formula	case	method	result
3C-carborundum	O–C defect pair (O_C–C_Si), 3C polytype, charge +1, spin 1/2, about C3v symmetry, nucleus: Si with 4 C at 1.87 to 1.94 Å, 3.05 Å from the atom with the most spin, mean of 6 alike	DD-PBE0 on HSE06 geometries	spin-up minus spin-down electron count in the atom's Voronoi cell 0.019 electrons
transition state for the gas-phase protolysis reaction Ta(CH₃O)₂(NH₂)₃ + NH₃ → Ta(CH₃O)(NH₂)₄ + CH₃OH	singlet reaction channel	ωB97X-D3(BJ)	absolute value of the imaginary frequency 876 cm⁻¹; net charge of the first reactant fragment from Hirshfeld population analysis -0.01 e